Relaxed structures from a DFT study of interstitial Co in In3AlAs4 (P-43m)

They can include metastable forms and reference structures, such as a clean host or a free molecule. Learned potentials proposed many of the starting structures, and made any amorphous part.

A periodic cell (Al6As24CoIn18, charge -1, net moment 2 μB), relaxed in DD-RSH-CAM:
49
Lattice="-5.9727 -5.9727 5.9727 -5.9727 5.9727 5.9727 -5.9727 0 -11.9455" pbc="T T T"
In -8.902 -0.017 -8.959
As -10.501 -1.392 -7.4
As -7.371 1.438 -7.396
Al -11.883 -5.93 -5.969
In -8.942 -2.922 -5.961
Al -5.947 0.028 -5.959
Al -11.93 0.024 -5.95
In -8.918 2.976 -5.94
As -10.525 -4.46 -4.497
As -13.359 -1.401 -4.535
As -7.37 -1.401 -4.521
As -4.49 1.42 -4.512
As -10.523 1.464 -4.512
In -5.916 -2.939 -2.951
In -8.975 -0.009 -2.981
In -2.909 0.02 -2.968
In -11.911 3.139 -2.997
In -11.94 -2.871 -2.909
In -5.892 2.879 -2.852
As -13.337 1.48 -1.476
As -4.504 -1.377 -1.413
As -7.42 1.385 -1.375
As -10.454 4.616 -1.413
As -10.498 -1.386 -1.346
In -8.933 -2.983 0.035
Co -14.88 -0.042 0
Al -12.005 -0.004 0.008
Al -5.954 0.026 0.024
In -8.959 2.981 0.012
As -7.397 -1.389 1.441
As -4.504 1.402 1.434
As -10.564 1.454 1.425
As -7.377 4.518 1.434
As -13.269 -1.512 1.51
In -5.983 -2.938 2.994
In -14.869 0.023 2.972
In -8.998 0.025 2.969
In -5.986 2.904 2.966
As -4.556 4.527 4.523
As -7.352 -4.504 4.567
As -10.487 -1.425 4.589
As -7.429 1.399 4.553
As -13.342 1.471 4.551
In -8.941 -2.99 6
Al -11.943 0.011 5.988
In -8.955 2.988 5.954
As -7.375 4.585 7.329
As -10.538 1.481 7.404
In -8.97 0.019 8.913

A periodic cell (Al6As24CoIn18, charge -3), relaxed in DD-RSH-CAM with forces of up to 0.27 eV/Å left:
49
Lattice="-5.9727 -5.9727 5.9727 -5.9727 5.9727 5.9727 -5.9727 0 -11.9455" pbc="T T T"
As -7.361 1.481 -7.512
As -10.5 -1.421 -7.38
As -10.508 4.521 -7.404
Al -5.922 0.17 -5.997
In -8.966 2.905 -5.998
In -8.843 -2.812 -5.86
Al -11.932 0.012 -5.95
As -10.541 -4.724 -4.699
As -13.321 -1.487 -4.579
As -7.28 -1.142 -4.505
As -10.551 1.444 -4.495
In -11.775 -3.046 -3.104
In -14.871 -0.071 -3.007
In -3.165 -0.068 -2.925
In -8.944 0.079 -2.912
In -12.007 3.011 -2.944
As -4.819 -1.618 -1.628
As -13.37 1.339 -1.453
As -10.511 -1.421 -1.419
As -7.336 1.494 -1.388
As -10.532 4.556 -1.393
Al -0.105 -0.054 -0.051
Al -5.866 -0.035 -0.063
In -8.895 3.044 0.029
In -8.878 -2.879 0.05
Al -11.904 0.091 0.118
Co -14.128 0.828 0.841
As -10.459 -4.433 1.424
As -13.449 -1.479 1.382
As -4.524 1.436 1.415
As -7.286 -1.379 1.483
As -10.303 1.415 1.471
As -7.405 4.588 1.516
In -12.647 2.318 2.315
In -5.937 -3.024 3.01
In -11.956 -2.921 2.964
In -2.971 -0.009 2.967
In -5.973 2.972 2.995
In -8.835 0.007 3.063
In -14.862 0.102 3.184
As -7.474 -4.583 4.47
As -10.513 -1.382 4.565
As -7.383 1.486 4.634
As -13.247 1.49 4.795
In -8.945 -2.992 5.93
In -9.12 3.067 5.879
Al -11.896 0.012 6.111
As -7.481 4.487 7.353
As -10.438 1.416 7.454

A periodic cell (Al6As24CoIn18, charge -3, net moment 2 μB), relaxed in DD-RSH-CAM with forces of up to 0.15 eV/Å left:
49
Lattice="-5.9727 -5.9727 5.9727 -5.9727 5.9727 5.9727 -5.9727 0 -11.9455" pbc="T T T"
In -8.93 0.006 -8.97
As -7.362 1.508 -7.489
Al -5.905 0.194 -6.001
In -8.913 2.986 -5.959
In -8.913 -2.673 -5.93
Al -11.957 0.064 -5.94
As -10.581 -4.726 -4.552
As -13.331 -1.442 -4.566
As -7.277 -1.085 -4.511
As -10.537 1.503 -4.511
In -11.815 -2.967 -3.068
In -14.885 -0.041 -2.986
In -11.98 3.101 -2.978
In -3.119 -0.089 -2.88
In -8.969 0.095 -2.944
In -5.89 2.931 -2.935
As -4.847 -1.614 -1.641
As -13.282 1.357 -1.523
As -10.448 -1.457 -1.423
As -16.467 -1.412 -1.382
As -7.363 1.459 -1.372
As -10.526 4.552 -1.361
Al -5.866 -0.027 -0.06
In -8.819 -2.947 0.011
Al -0.089 -0.068 0.034
Al -11.857 0.007 0.033
In -8.912 2.999 0.059
Co -14.259 0.818 0.677
As -10.389 -4.469 1.424
As -4.526 1.436 1.428
As -13.314 -1.49 1.464
As -7.306 -1.379 1.454
As -10.377 1.391 1.463
As -7.403 4.539 1.54
In -12.695 2.384 2.247
In -5.981 -3.015 3.001
In -8.878 -0.006 3.044
In -5.938 2.97 3.031
In -14.842 -0.002 3.175
As -7.428 -4.591 4.523
As -4.625 -1.325 4.503
As -10.476 -1.431 4.586
As -7.423 1.49 4.613
As -13.213 1.423 4.702
In -9.178 3.032 5.849
In -8.922 -3.012 5.972
Al -11.903 -0.057 6.105
As -7.533 4.464 7.339
As -10.484 1.41 7.456

A periodic cell (Al6As24CoIn18, charge -2, net moment 1 μB), relaxed in DD-RSH-CAM with forces of up to 0.25 eV/Å left:
49
Lattice="-5.9727 -5.9727 5.9727 -5.9727 5.9727 5.9727 -5.9727 0 -11.9455" pbc="T T T"
In -8.938 0.011 -8.978
As -7.368 1.486 -7.475
In -8.904 -2.718 -5.982
Al -5.938 0.161 -5.966
In -8.94 2.949 -5.966
Al -11.956 0.055 -5.946
As -10.54 -4.626 -4.566
As -13.337 -1.447 -4.569
As -7.323 -1.161 -4.507
As -10.525 1.461 -4.503
In -11.851 -2.955 -3.029
In -14.901 -0.046 -3.009
In -11.964 3.06 -2.999
In -3.115 -0.083 -2.885
In -8.946 0.086 -2.916
As -4.824 -1.606 -1.626
As -13.316 1.374 -1.527
As -16.468 -1.428 -1.402
As -10.476 -1.432 -1.412
As -7.349 1.473 -1.372
As -10.565 4.536 -1.348
Al -5.87 -0.037 -0.053
In -8.865 -2.937 0.019
Al -0.045 -0.03 0.013
In -8.898 3.022 0.046
Al -11.869 0.039 0.065
Co -14.191 0.797 0.714
As -10.415 -4.481 1.429
As -4.521 1.439 1.418
As -13.353 -1.511 1.464
As -7.318 -1.394 1.456
As -10.335 1.391 1.455
As -7.397 4.566 1.524
In -12.637 2.348 2.282
In -11.868 -3.014 3.025
In -5.972 -3.024 2.991
In -5.955 2.972 3.006
In -8.857 -0.009 3.055
In -14.891 -0.018 3.188
As -7.426 -4.589 4.524
As -4.615 -1.344 4.503
As -10.485 -1.412 4.581
As -7.405 1.495 4.613
As -13.272 1.419 4.696
In -9.122 3.073 5.866
In -8.927 -3.005 5.959
Al -11.907 -0.024 6.084
As -7.48 4.508 7.346
As -10.466 1.429 7.431
